We ran the study of adsorption in HSE06 (starting from r2SCAN+rVV10's structures) on the (102) surface of CdZnTe2 [I-42d] and found that its adsorption energy of CO by HSE06 is -0.16 eV.
We ran the study of adsorption in HSE06 (starting from r2SCAN's structures) on the (110) face of beta-TiAl2O5 [Cmcm, No. 63] (slab: large) and found that its adsorption energy of CO by HSE06 is -0.49 eV.
We ran the study of adsorption in HSE06 (starting from r2SCAN's structures) on the (023) face of Nb2O5 [Cmcm, No. 63] and found that its adsorption energy of CO by HSE06 is -0.43 eV.
When the (001) face of TaTiSbO6 [P-1, No. 2] is calculated with the study of adsorption in HSE06 (starting from r2SCAN's structures), the adsorption energy of CO by HSE06 is -0.03 eV.
When the (213) face of scheelite-type ReAgO4 is calculated with the study of adsorption in HSE06 (starting from r2SCAN's structures), the adsorption energy of CO by HSE06 is -0.45 eV.
When the (10-10) face of 2H-CuYO2 [P6_3/mmc, No. 194] is calculated with the study of adsorption in HSE06 (starting from r2SCAN's structures), the adsorption energy of CO by HSE06 is -0.26 eV.
We ran the study of adsorption in HSE06 (starting from r2SCAN's structures) on the (0001) face of Cu7Pd6 [P6_3/mmc, No. 194] and found that its adsorption energy of CO by HSE06 is -1.401 eV.
When the (001) face of In2AgAsSe2 [I-4m2, No. 119] is calculated with the study of adsorption in HSE06 (starting from r2SCAN's structures), the adsorption energy of CO by HSE06 is -0.05 eV.
We ran the study of adsorption in HSE06 (starting from r2SCAN+rVV10's structures) on the (100) face of In4P6S18 [P2_1/c, No. 14] and found that its adsorption energy of CO by HSE06 is -0.01 eV.
We ran the study of adsorption in HSE06 (starting from r2SCAN's structures) on the (100) surface of Ag2MoO4 [Fd-3m] and found that its adsorption energy of CO by HSE06 is -0.43 eV.
When the (110) face of ordered Ge0.5Si0.5S2 [I-4, No. 82] is calculated with the study of adsorption in HSE06 (starting from r2SCAN+rVV10's structures), the adsorption energy of CO by HSE06 is -0.15 eV.
We ran the study of adsorption in HSE06 (starting from r2SCAN+rVV10's structures) on the (100) surface of Li3GdBr6 [C2] and found that its adsorption energy of CO by HSE06 is -0.164 eV.
We ran the study of adsorption in HSE06 (starting from r2SCAN+rVV10's structures) on the (103) face of Zn2AgBO4 [I-42m, No. 121] and found that its adsorption energy of CO by HSE06 is -1.24 eV.
When the (100) face of chalcopyrite AlCuTe2 (slab: large) is calculated with the study of adsorption in HSE06 (starting from r2SCAN's structures), the adsorption energy of CO by HSE06 is -0.51 eV.
When the (210) surface of pyrite-type ZnSe2 [Pa-3] is calculated with the study of adsorption in HSE06 (starting from r2SCAN's structures), the adsorption energy of CO by HSE06 is -0.33 eV.
When the (0001) face of ScGeSe [P-3m1, No. 164] (slab: large) is calculated with the study of adsorption in HSE06 (starting from r2SCAN+rVV10's structures), the adsorption energy of CO by HSE06 is 0.00 eV.
We ran the study of adsorption in HSE06 (starting from r2SCAN's structures) on the (100) face of PdRhNb6 [Pm-3, No. 200] and found that its adsorption energy of CO by HSE06 is -2.986 eV.
When the (010) face of Hg2MgTe3 [Cc, No. 9] is calculated with the study of adsorption in HSE06 (starting from r2SCAN+rVV10's structures), the adsorption energy of CO by HSE06 is -0.34 eV.
When the (110) face of SnGe2O6 [C2/c, No. 15] (slab: large) is calculated with the study of adsorption in HSE06 (starting from r2SCAN's structures), the adsorption energy of CO by HSE06 is -1.13 eV.
We ran the study of adsorption in HSE06 (starting from r2SCAN+rVV10's structures) on the (101) face of TcCs2I4Cl2 [I4/mmm, No. 139] and found that its adsorption energy of CO by HSE06 is -0.08 eV.
We ran the study of adsorption in HSE06 (starting from r2SCAN's structures) on the (10-12) face of CrSmTeO6 [P-31c, No. 163] and found that its adsorption energy of CO by HSE06 is -0.56 eV.
We ran the study of adsorption in HSE06 (starting from r2SCAN's structures) on the (100) surface of rock-salt ZrN [Fm-3m] and found that its adsorption energy of CO by HSE06 is -0.888 eV.
When the (110) face of ordered Mg0.125Cd0.875Te [F-43m, No. 216] is calculated with the study of adsorption in HSE06 (starting from r2SCAN+rVV10's structures), the adsorption energy of CO by HSE06 is -0.37 eV.
We ran the study of adsorption in HSE06 (starting from r2SCAN+rVV10's structures) on the (112) face of ordered ZnTe0.5Se0.5 [P-4m2, No. 115] and found that its adsorption energy of CO by HSE06 is -0.22 eV.
We ran the study of adsorption in HSE06 (starting from r2SCAN's structures) on the (110) face of Sn3Se4 [Pbam, No. 55] (slab: large) and found that its adsorption energy of CO by HSE06 is 0.00 eV.
When the (010) face of ScGeTe4 [Cmc2_1, No. 36] is calculated with the study of adsorption in HSE06 (starting from r2SCAN+rVV10's structures), the adsorption energy of CO by HSE06 is -0.03 eV.
When the (001) face of β-MoZnO4 (slab: large) is calculated with the study of adsorption in HSE06 (starting from r2SCAN's structures), the adsorption energy of CO by HSE06 is -0.47 eV.
When the (010) face of Mn5Ba6O16 [Cmce, No. 64] is calculated with the study of adsorption in HSE06 (starting from r2SCAN+rVV10's structures), the adsorption energy of CO by HSE06 is -0.20 eV.
When the (001) face of FeCaF5 [P2_1/c, No. 14] (slab: large) is calculated with the study of adsorption in HSE06 (starting from r2SCAN's structures), the adsorption energy of CO by HSE06 is -0.33 eV.
When the (100) surface of Ag2CdSnTe4 [I-4] (slab: large) is calculated with the study of adsorption in HSE06 (starting from r2SCAN's structures), the adsorption energy of CO by HSE06 is -0.24 eV.
When the (31-2) surface of Ti3Ta2C4 [C2/m] is calculated with the study of adsorption in HSE06 (starting from r2SCAN's structures), the adsorption energy of CO by HSE06 is -2.358 eV.
When the (0001) face of SbSiTe3 [R-3, No. 148] is calculated with the study of adsorption in HSE06 (starting from r2SCAN+rVV10's structures), the adsorption energy of CO by HSE06 is 0.00 eV.